Relaxed structures from a DFT study of the reaction Ti* + SnCl4(g) → [1 Sn in Ti's place]* + TiCl4(g) at a top Ti atom (originally bonded to 5 O) on bare rutile TiO2(110)

They can include metastable forms and reference structures, such as a clean host or a free molecule. Learned potentials proposed many of the starting structures, and made any amorphous part.

A slab (H12O78SnTi35), relaxed in r2SCAN+rVV10 with the first 54 atoms held:
126
Lattice="10.9719 0 0 3.3121 10.4601 0 0 0 30" pbc="T T F"
H 0.693 0.504 6
H 3.074 2.247 6
H 5.455 3.991 6
H 7.835 5.734 6
H 10.216 7.477 6
H 12.597 9.221 6
H 6.201 1.511 6.433
O 2.484 1.582 6.391
O 4.865 3.325 6.391
H 8.581 3.255 6.433
H 10.962 4.998 6.433
O 7.245 5.068 6.391
H 2.371 6.741 6.433
O 9.626 6.812 6.391
H 4.751 8.485 6.433
O 12.007 8.555 6.391
H 7.132 10.228 6.433
O 3.415 10.299 6.391
O 6.676 0.872 7.001
O 9.057 2.615 7.001
O 11.438 4.358 7.001
O 2.846 6.102 7.001
O 5.227 7.845 7.001
O 7.608 9.588 7.001
Ti 0 0 8.27
Ti 5.486 0 8.27
O 9.032 0.152 8.27
O 4.321 1.591 8.27
Ti 2.381 1.743 8.27
Ti 7.867 1.743 8.27
O 11.413 1.895 8.27
O 6.701 3.335 8.27
Ti 4.761 3.487 8.27
Ti 10.247 3.487 8.27
O 2.821 3.639 8.27
O 9.082 5.078 8.27
Ti 1.656 5.23 8.27
Ti 7.142 5.23 8.27
O 5.202 5.382 8.27
O 11.463 6.821 8.27
Ti 4.037 6.973 8.27
Ti 9.523 6.973 8.27
O 7.583 7.125 8.27
O 2.871 8.565 8.27
Ti 6.417 8.717 8.27
Ti 11.903 8.717 8.27
O 9.963 8.869 8.27
O 5.252 10.308 8.27
O 6.676 0.872 9.538
O 9.057 2.615 9.538
O 11.438 4.358 9.538
O 2.846 6.102 9.538
O 5.227 7.845 9.538
O 7.608 9.588 9.538
O 2.396 1.739 10.295
O 4.781 3.479 10.303
O 7.162 5.224 10.304
O 9.54 6.966 10.306
O 11.918 8.707 10.304
O 3.329 10.45 10.302
Ti 5.911 4.406 11.445
Ti 13.078 9.655 11.445
Ti 1.179 0.947 11.483
O 11.01 2.442 11.543
Ti 3.52 2.661 11.484
O 2.431 4.195 11.543
Ti 8.299 6.162 11.462
Ti 10.683 7.908 11.462
O 8.638 0.697 11.555
O 4.744 1.033 11.555
O 7.119 2.777 11.569
O 9.503 4.522 11.577
O 4.811 5.93 11.555
O 11.876 6.26 11.577
O 7.193 7.676 11.564
O 3.287 8.006 11.569
O 9.566 9.413 11.564
O 5.666 9.743 11.554
Ti 6.654 0.917 11.69
Ti 9.036 2.658 11.69
Ti 11.416 4.4 11.692
Ti 2.823 6.143 11.69
Ti 5.202 7.887 11.689
Ti 7.577 9.641 11.692
O 2.392 1.741 12.794
O 4.775 3.485 12.843
O 7.16 5.23 12.843
O 9.535 6.97 12.844
O 11.91 8.709 12.843
O 3.323 10.456 12.843
O 6.681 0.873 13.536
O 9.071 2.607 13.536
O 11.474 4.319 13.541
O 2.86 6.093 13.536
O 5.235 7.848 13.536
O 7.59 9.623 13.543
Ti 4.84 3.529 14.63
Ti 7.182 5.244 14.627
Ti 9.536 6.967 14.633
Ti 11.889 8.691 14.628
Ti 14.232 10.406 14.63
Sn 2.394 1.736 14.78
Ti 5.504 -0.001 15.031
O 9.054 0.093 14.959
O 4.389 1.661 15.04
Ti 7.88 1.737 15.02
O 11.37 1.815 15.038
O 6.705 3.382 14.96
Ti 10.256 3.475 15.029
O 2.922 3.663 15.038
O 9.072 5.117 14.961
Ti 1.676 5.227 15.03
O 5.262 5.352 14.959
O 11.439 6.851 14.961
Ti 4.05 6.967 15.02
O 7.632 7.085 14.96
O 2.836 8.584 14.96
Ti 6.424 8.707 15.031
O 9.998 8.818 14.96
O 5.176 10.272 15.041
O 6.712 0.852 16.091
O 9.048 2.622 16.09
O 11.455 4.346 16.086
O 2.853 6.12 16.09
O 5.246 7.813 16.091
O 7.616 9.588 16.087
